First-principles data

When Li2GeO3 (space group P212121, orthorhombic) is calculated with DFT-PBEsol, the Voigt–Reuss–Hill shear modulus is 27.80 GPa, the Young's modulus (Voigt–Reuss–Hill average) is 73.38 GPa, the highest zone-center phonon frequency of the computed cell is 836.5 cm^-1, the Voigt-Reuss-Hill Poisson ratio ν_VRH is 0.320, the isotropic aggregate VP is 5.583 km/s and the speed of sound (shear waves, polycrystal) is 2.875 km/s.

We ran PET-OMat-S (machine-learned potential) on Cd2Ag4Si2Se7S (space group Pm, monoclinic) and found that its Voigt–Reuss–Hill shear modulus is 14.71 GPa, its Young's modulus (Voigt–Reuss–Hill average) is 39.91 GPa, its highest zone-center phonon frequency of the computed cell is 450.7 cm^-1, its mixing energy relative to Ag2CdSiS4 and Ag2CdSiSe4 in the Pmn21 structure is -0.873 meV/atom, its Voigt-Reuss-Hill Poisson ratio ν_VRH is 0.356 and its isotropic aggregate VP is 3.569 km/s.